DFT results

compound & symmetry & case & functional & remark & result \\
\hline
ScMnAsO & P4/nmm & neutral Mn vacancy, 32-atom cell & PBEsol & doubtful & net spin magnetic moment per cell 11.25 μB \\
PbAt2 & P6_3mc, #186 & - & HSE06 & - & calculated VBM–CBM gap 2.1 eV \\
Y8BTe4S3 & R-3m, #166 & neutral Y vacancy (3-fold site), periodic cell with 32 atoms & PBEsol & - & density of states N(E) averaged over approximately E_F ± 0.4 eV 0.343 states/eV per atom \\
2H-WSe2 & P6_3/mmc, #194 & Ir-on-W substitution, substitution level 1/8 & LDA & doubtful: it includes the strain energy of another functional's geometry & ΔE_sub 3.0 eV \\
RhAuGa3 & C2/m, #12 & - & PET-MAD-S 1.6 (machine-learned potential) & doubtful & bulk elastic modulus 107 GPa \\
InAl5As6 & Pm & - & r²SCAN & - & E_form -0.6 eV per atom \\
BaCdBiF(100) slab & P4/nmm, #129 & t_film = 6.9 Å & rev-vdW-DF2 & doubtful: it includes the strain energy of another functional's geometry & γ_surf 0.6 J m⁻² \\
Mn4AgAu3Cu4Al4 & P-43m & - & PBEsol & - & density ρ 9.415 g/cm^3; mean nearest-neighbour distance 2.634 Å; length of lattice vector a 6.090 Å; average distance between Au and its 8 nearest neighbours 2.638 Å; average distance between Ag and its 8 nearest neighbours 2.635 Å \\
Fe2CoNi2 & R-3m, #166 & - & PBEsol & without LO-TO splitting & highest optical phonon frequency at Γ 308 1/cm \\
Bi3SbS2Te4 & Pm, #6 & atomically thin sheet, 1-layer & PET-OMAD-S+D3(BJ) (machine-learned potential) & - & E_form -0.1 eV per atom \\
Cs5AgBr4(110) slab & I4/mmm, #139 & t_film = 7.2 Å & HSE06 & - & VBM depth below vacuum 3.7 eV \\
CaScHf2N4(110) slab & Imma, #74 & t_film = 4.6 Å & HSE06 & doubtful: it includes the strain energy of another functional's geometry & γ_surf 1.3 J m⁻² \\
Fe18ReGe17 & P-62m, #189 & - & r²SCAN & - & density of states N(E) averaged over approximately E_F ± 0.4 eV 0.546 states/eV per atom; spin polarisation in the vicinity of the Fermi level -11.61 %; max. atomic spin moment m_s 2.412 μB \\
Ta4ZnGaC2 & P-6m2 & (11-20) surface, 4.6 Å film & r²SCAN & doubtful & density of states N(E) averaged over approximately E_F ± 0.2 eV 0.491 states/eV per atom \\
Mg2Ga3AlO8 & R3m & neutral O vacancy (next to 2 Ga and 2 Mg), 28-atom cell, from the pure elements & r²SCAN & - & formation enthalpy 5.8 eV \\
V8W(100) slab & I4/mmm, #139 & t_film = 8.9 Å & WC & - & density of states N(E) averaged over approximately E_F ± 0.2 eV 1.228 states/eV per atom \\
CaRu6P4 & P-6m2 & neutral N interstitial, 33-atom cell & LAK & - & density of states N(E) averaged over approximately E_F ± 0.4 eV 0.492 states/eV per atom \\
La2PbTiO6 & R3 & Cu substituting for Pb, 1 in 4 & r²SCAN+rVV10 & - & net spin magnetic moment per cell 1 μB; max. atomic spin moment m_s 0.408 μB \\
LaNiSi2 & R-3m & - & AM05 & - & density of states N(E) averaged over approximately E_F ± 0.2 eV 0.404 states/eV per atom; average electron speed at the Fermi level 5.397 10⁵ m/s \\
β-WP2 & - & Bi-on-W substitution, substitution level 1/12 & HSE06 & - & density of states N(E) averaged over approximately E_F ± 0.4 eV 0.159 states/eV per atom \\
Mg4Bi2N & I4/mmm & (100) surface, 10.9 Å film & PET-OMat-S (machine-learned potential) & - & γ_surf 0.6 J m⁻² \\
RuPdO4 & - & (010)-cut slab, t_film ≈ 10 Å, surface ∥ parent {110}_tet, N replacing the outermost O & PBEsol & - & mean nearest-neighbour distance 1.931 Å; vertical distance between the top and bottom atoms 8.642 Å; nearest-neighbour distance from a substitution site to the rest of the slab 1.828 Å \\
ZrRuIrAl & F-43m, #216 & - & PET-OMat-S+D3(BJ) (machine-learned potential) & - & bulk elastic modulus 217 GPa \\
W7Ag(100) slab & Cmmm, #65 & t_film = 7.9 Å & HISS & - & density of states N(E) averaged over approximately E_F ± 0.2 eV 0.538 states/eV per atom \\